* deposition of W(s) from WBr₅(g) and 5/4 CH₃OH(g), releasing 5/4 CO(g) and 5 HBr(g): ωB97M-V with measured sublimation enthalpies (remark: this method missed its lab check) reaction enthalpy at 298 K 1.09 eV
* a-In–Ga–Zn–O with cation ratio In:Ga:Zn = 3:1:1, O atom (bonded to 3 In and 1 Ga; 3.40 Å from the defect) at an O vacancy with one H 3.4 Å away (charge -1; as H on metal; the missing O was bonded to 2 In, 1 Ga and 1 Zn; the metals nearest to the vacant site are In at 1.9 Å, In at 1.9 Å, In at 2.5 Å, Zn at 2.5 Å and Ga at 3.3 Å): HSE06 on r2SCAN geometries (remark: such values missed their lab check; a learned potential made the glass; metals trap two of the electrons, and in HSE06 such forms are almost never as stable as charge +1) quadrupole coupling C_Q of ¹⁷O 3.06 MHz
* normal Si-O bond in the near-interface region of SiO₂ on Si-strained Si₀.₅Ge₀.₅(001), 0.6 Å into the Si0.5Ge0.5 from interface 1, total charge 0, reaction: Si-O + NH3 → Si-NH2 + H-O: r2SCAN+rVV10 (remark: one path at one site in one model; the bonds that change differ from those named; not checked against measurements) reaction energy (final less initial state) 1.51 eV
* Pd₂Si in P6̄2m, Os(Pd) center, the lowest of the inequivalent sites: PBEsol on r2SCAN geometries (remark: not checked against measurements) solution energy (against bulk Os and bulk Pd) 1.72 eV
* the reaction H2* + Cl* → HCl* + H* on Al-terminated RuAl(100) precovered with 5.6 Cl per nm², 1.07 nm² cell: harmonic transition-state theory on r2SCAN+rVV10//rev-vdW-DF2 (remark: the same calculation in rev-vdW-DF2 missed its lab check on clean surfaces' barriers; the search may have missed a lower arrangement of the layer) log10 of the forward rate constant in s⁻¹ (200 °C, per site at unit coverages) -0.1, log10 of the forward rate constant in s⁻¹ (300 °C, per site at unit coverages) 2.0, log10 of the forward rate constant in s⁻¹ (400 °C, per site at unit coverages) 3.6
* gaseous CrO2(NEtMe)2⁻, doublet, anion of: bis(ethylmethylamido)dioxochromium: ωB97X-D3(BJ) Cr-O distance (center to ligand) 1.597 Å, Cr-N distance (center to ligand) 1.887 Å, N-Cr-N angle 98 degrees, smallest N-Cr-O angle 108 degrees, largest N-Cr-O angle 111 degrees, O-Cr-O angle 119 degrees
* H/Si(100)-(2×1) at 1 ML coverage (one H on each dimerized Si), band of the skeletal bend at C bonded to three C and N (mixed with the motion of the slab's own bonds; the lower in wavenumber of 2 such; 3 modes per cell) at the reacting site after the step Si-H* + Mo(NtBu)2(NMe2)2 → Si-Mo(NtBu)2(NMe2)* + HNMe2, 1.2 nm² cell: rev-vdW-DF2 (remark: not checked against measurements; the product may have lower forms) infrared intensity (per cell, field normal to the surface) 0.2 km/mol
* initially bare tetragonal SrTiO3(001), SrO-ended, after replacing 5.0 O per nm² by 2 Br each, reaction O(surface) + 2 HBr(g) → 2 Br(surface) + H2O(g), 1.21 nm² cell: rev-vdW-DF2//r2SCAN+rVV10 (remark: not checked against measurements; a rebuilt layer, which a real surface needn't reach) mean reaction energy (from zero up to this coverage) -2.26 eV, mean reaction energy (from 2.5 per nm² up to this coverage) -1.54 eV
* diffusion of subsurface H toward the Si-terminated ZrSi₂(021) surface, axes c < a < b, the most weakly bound atom of an adsorbed layer of 9.8 H atoms/nm² (6 per cell), with the others left on the surface, from its most stable site 2.58 to 5.16 Å deep to that up to 2.58 Å deep: RPBE on rescaled rev-vdW-DF2 geometries (remark: not checked against measurements) overall barrier (without zero-point energy) 0.25 eV
* intermediate in the aqueous cleavage of the Si-O bond of Si(OH)2-O in the ring Si(OH)2O(SiH2O)4 (a cluster model of SiO2) by H2PO4⁻, 3 further explicit waters, etchant at 1 mol/L, associative path; at this point: adduct: ωB97M-V/SMD//B3LYP-D4 Si-O Wiberg bond order (bond to the leaving group) 0.54, intrinsic atomic orbital charge on the central Si 1.86 e, intrinsic atomic orbital charge on the leaving O -1.01 e
* the reaction Hf(CH3O)(MeCp)2(CH3)* → Hf(cyclo[C(CH2)CHCHCHCH])(CH3O)(MeCp)(CH3)* + H* on Si-terminated HfSi(210) (axes b < c < a): harmonic transition-state theory on r2SCAN+rVV10//rev-vdW-DF2 (remark: the same calculation in rev-vdW-DF2 missed its lab check on barriers) log10 of the forward rate constant in s⁻¹ (200 °C) 3.3, log10 of the forward rate constant in s⁻¹ (300 °C) 4.9, log10 of the forward rate constant in s⁻¹ (400 °C) 6.1, log10 of the reaction probability per collision from the gas (300 °C) 0.0
* ferroelectric Pca2_1 Hf₀.₅Zr₀.₅O₂(111) film sandwiched between Re(0001) electrodes under short-circuit conditions, 6 cation planes thick, ordered alloy, hcp Re strained to fit the film, abrupt single-domain model, polarization counted from cubic fluorite, planes counted from the interface that the polarization points away from: r2SCAN+rVV10 (remark: not checked against measurements) out-of-plane polar cation-anion offset in cation plane 1 0.16 Å, out-of-plane polar cation-anion offset in cation plane 2 0.19 Å, out-of-plane polar cation-anion offset in cation plane 3 0.18 Å, out-of-plane polar cation-anion offset in cation plane 4 0.18 Å, out-of-plane polar cation-anion offset in cation plane 5 0.17 Å, out-of-plane polar cation-anion offset in cation plane 6 0.24 Å
* rutile TiO2 in P42/mnm, Os on Ti's site, charge +3, spin 1/2, about D2h symmetry, nucleus: O with 3 Ti at 1.93 to 2.00 Å, 3.5 Å from the atom with the most spin, mean of 4 alike: DFT-HSE06 isotropic ¹⁷O hyperfine coupling a -0.13 MHz, axial ¹⁷O hyperfine coupling b (A∥ = a + 2b) -0.70 MHz, net spin on the atom (in its Voronoi cell) 0.003 electrons, net p spin on the atom (in its PAW sphere) 0.002 electrons
* monoclinic HfO₂(1̄11) hydroxylated to 2.3 bridged and 2.3 terminal OH groups/nm², surface Hf atom (bonded to 6 O, and to O of the adsorbate; 1.8 Å below the adsorbate-free surface's top heavy atom; one of 2 alike) beside reacted 2,2,6,6-tetramethyl-3,5-heptanedione (enol) (split into C11H19O2 (on Hf) and H (on O)), coverage 0.57 per nm²: HSE06 ΔSCF on r2SCAN+rVV10 geometries (remark: its lab check passed, but had no case like this; its calibration, in a metal, may not carry over; other products may be lower; less sure for a transition metal in a compound) core-level Hf 4f7/2 binding energy (from the vacuum level of the adsorbate-free surface, calibrated to one measured line) 21.44 eV
* monoclinic ZrO2 in P21/c, C on O's site next to N on O's site, charge 0, spin 1/2, on the O site with 4 Zr at a mean 2.21 Å and the O site with 3 Zr at a mean 2.09 Å, about C1 symmetry, nucleus: Zr with 5 O at 2.05 to 2.20 Å, 1 N at 2.11 Å and 1 C at 2.17 Å, 2.11 Å from the atom with the most spin: r2SCAN on HSE06 geometries (remark: this charge is never the stable one; the isotropic part lacks core polarization; in a test radical the isotropic part was over 25% off the all-electron value) axial ⁹¹Zr hyperfine coupling b (A∥ = a + 2b) 0.64 MHz
* As dangling bond (backed by two Ga and one In) with O in place of the As near the interface of Al2O3 on In0.5Ga0.5As(110), 0.6 Å into the In0.5Ga0.5As from interface 1, the upper (110) face of In0.5Ga0.5As against Al2O3: TASK (remark: one site in one model; one charge is only metastable; the same calculation in HSE06 missed its lab check) transition level above valence band of In0.5Ga0.5As (+1/0) -0.74 eV
* amorphous gallium zinc oxide with an atomic Ga:Zn ratio of 1:1, O atom (bonded to 2 Ga and 1 Zn; 2.74 Å from the defect) at interstitial H (charge +1; as a hydroxyl; nearest metals Ga at 2.4 Å, Zn at 2.4 Å, Ga at 3.0 Å, Zn at 3.1 Å and Zn at 3.5 Å): DFT-r2SCAN (remark: such values missed their lab check; a learned potential made the glass) quadrupole coupling C_Q of ¹⁷O 3.47 MHz, field-gradient asymmetry η 0.14
* layered hexagonal (held flat) GaN with Cr on 16.7% of the cation sites, stress-free, one quasi-random Ga40Cr8N48 cell: DFT (LDA) (remark: not checked against measurements) lattice constant a 3.315 Å, lattice constant c 4.495 Å
* oxygen interstitial in melt-quenched amorphous InGaZnO₄ (270 K/ps), at a site where it rests at charge 0 as a peroxide ion, with O bonded to Ga at 2.05 Å, and O bonded to Zn at 1.98 Å, In at 2.28 Å, In at 2.29 Å, Fermi level at the conduction band minimum, against ½O2: HISS (remark: a learned potential made the glass; not checked against measurements, and a related check on crystals missed; one site in one model) formation energy (charge -2) -1.76 eV
* aqueous oxidation of the Si-Sb bond of SiH2(OH)-SbH2 (a cluster model of antimony-doped silicon) by H2O2 with F⁻, 3 further explicit waters, etchant at 1 mol/L, its parts already together, an alternative to the lowest path found, multistep oxidation: ωB97M-V/SMD//B3LYP-D4 (remark: this method missed its lab check; a structure keeps a stray imaginary mode) Gibbs energy barrier at 25 °C (largest rise from the reactants or any minimum reached first) 78.1 kJ/mol
* HfN in Fm3̄m, Mg replacing Hf at the metal-centered coherent twin boundary (cations on the twin plane), (111),: DFT-r2SCAN Bader charge of Mg (on the site nearest the fault plane) 1.72 e, distance from Mg to its nearest atom (on the site nearest the fault plane) 2.322 Å, Bader charge of Mg (far from the fault) 1.73 e, distance from Mg to its nearest atom (far from the fault) 2.235 Å, relaxation volume (far from the fault) -2.3 Å³
* zinc on the aluminum site near the interface of a-Al₂O₃ on a-InGaZn₄O₇, 0.9 Å into the amorphous Al2O3 from interface 2, at a site bonded to 5 O: HISS (remark: one site in one model; involves a charge at which the stack's own anions bond to each other; not converged with the cell's size; the same calculation in HSE06 missed its lab check) effective correlation energy U (charge 0) 0.17 eV
* chlorine-assisted abstraction CH₃CH₂OH* + Cl* → CH₃CH₂O* + HCl* on Mo(110) precovered with 8.0 Cl per nm², 1.12 nm² cell: rev-vdW-DF2 (remark: the barrier may be too high, as the path starts above the reactants' lowest state; the layer rearranges into a higher form than its reference, and a lower one may exist) O-H distance in the transition state (breaking bond) 1.28 Å, H-Cl distance in the transition state (forming bond) 1.51 Å, magnitude of the transition state's imaginary frequency (rigid slab) 472 cm-1, net Bader charge on the adsorbate in the transition state -0.62 e, zero-point correction to the forward barrier -0.15 eV
* reaction BBr₃(g) + SiH₂Cl₂(g) → BBr₂SiHCl₂(g) + HBr(g): ωB97X-D3(BJ) B-Br distance (reacting bond in the first reactant) 1.89 Å, B-Br Mayer bond order (reacting bond in the first reactant) 1.38, Hirshfeld charge on the B in the first reactant 0.09 e, H-Si distance (reacting bond in the second reactant) 1.47 Å, H-Si Mayer bond order (reacting bond in the second reactant) 0.94
* amorphous In-Zn oxide (In:Zn = 1:2), In atom (bonded to 5 O; to 6 O without the defect; 2.50 Å from the defect) at an O vacancy holding one H (charge +1; as H on metal; the missing O was bonded to 2 In and 2 Zn; nearest metals Zn at 2.0 Å, In at 2.1 Å, Zn at 2.1 Å, In at 2.5 Å and Zn at 2.9 Å): DFT-r2SCAN (remark: not checked against measurements; a learned potential made the glass; without the cell's charged background, about 0.2 eV higher per unit of positive charge; with the core hole its sign may differ) initial-state In 1s binding-energy shift (relative to its element's mean in the defect-free film) 0.24 eV, initial-state In 1s binding-energy shift (relative to the same atom without the defect) 0.26 eV
* Hf₀.₅Zr₀.₅O₂:La,H (antipolar Pbca, La = 6.25% of cations, H = 3.12% of anions), stress-free, one quasi-random Hf15Zr15La2O62H2 cell: r2SCAN+rVV10 mean Bader charge of La 2.12 e, mean Bader charge of Hf 2.72 e, mean Bader charge of Zr 2.68 e, mean Bader charge of O -1.35 e, mean Bader charge of H -0.63 e
* silicon dangling bond bonded to three C with P substituted for the silicon atom, near the interface of Al₂O₃ on 4H-SiC(0001), 0.9 Å into the 4H-SiC from interface 1, the Si face, (0001), of 4H-SiC against Al2O3: DFT-HSE06 (remark: one site in one model; one charge is only metastable; this method missed its lab check) transition level above valence band of 4H-SiC (+2/+1) -0.05 eV, transition level above valence band of 4H-SiC (0/-1) 4.05 eV, transition level above valence band of 4H-SiC (0/-2) 3.76 eV, transition level above valence band of 4H-SiC (-1/-2) 3.48 eV
* a-In–Ga–Zn–O with cation ratio In:Ga:Zn = 1:4:1, O atom (bonded to 3 Ga and 1 Zn; 3.22 Å from the defect) at an O vacancy (charge +2; the missing O was bonded to 1 In, 2 Ga and 1 Zn; nearest metals Ga at 1.9 Å, Zn at 2.2 Å, In at 2.3 Å, Ga at 2.4 Å and Ga at 3.5 Å): DFT-r2SCAN (remark: such values missed their lab check; a learned potential made the glass; includes a lasting rearrangement of the glass) quadrupole coupling C_Q of ¹⁷O -2.96 MHz, field-gradient asymmetry η 0.88
* MoC in P6̄m2, vacancy-mediated migration of Ir, on C's site, paired with a vacancy of C, rich limits set by the pure elements or spontaneous vacancies, ignoring other compounds: PBEsol on r2SCAN geometries (remark: the same calculation in r2SCAN missed its lab check; may not be converged with the cell's size; an upper bound; diffusion in real samples may be far faster) activation energy of diffusion with equilibrium vacancies (Mo-rich) 3.59 eV, activation energy of diffusion with equilibrium vacancies (C-rich) 4.04 eV
* wurtzite GaN in P63mc, Li on Ga's site next to interstitial F, charge -2, spin 1/2, about Cs symmetry, nucleus: Li with 1 F at 1.76 Å and 3 N at 2.01 to 2.06 Å, part of the defect, 2.87 Å from the atom with the most spin: DFT-HSE06 principal ⁷Li hyperfine value (smallest in size) 1.64 MHz, principal ⁷Li hyperfine value (middle in size) -1.99 MHz, principal ⁷Li hyperfine value (largest in size) -2.64 MHz
* heavily titanium-doped β-Ga₂O₃ (C2/m) with dopants occupying 8.33% of the gallium sites (3.2×10²¹ atoms/cm³), periodic array of neutral dopants, site beside 6 O, at the undoped r2SCAN lattice, no spin-orbit coupling: LAK on r2SCAN geometries (remark: not checked against measurements) calculated mean energy of the majority-spin Ti d level in the gap (above the valence band edge) 3.49 eV, calculated bottom of the majority-spin Ti d level in the gap (above the valence band edge) 3.39 eV, calculated top of the majority-spin Ti d level in the gap (above the valence band edge) 3.56 eV, filling of the majority-spin Ti d level in the gap 100 %, share on Ti of the majority-spin Ti d level in the gap 89 %
* bare, unpassivated amorphous Al₂O₃, C atom (in C3H9Si; bonded to 3 H and Si; one of 3 alike) of reacted SiMe3Cl (split into C3H9Si (on O) and Cl (on Al)), coverage 0.90 per nm²: r2SCAN ΔSCF on r2SCAN+rVV10 geometries (remark: its lab check passed, but had no case like this; one small patch, and a learned potential made the glass; other products may be lower) core-level C 1s binding energy (from the vacuum level of the adsorbate-free surface, calibrated to one measured line) 289.63 eV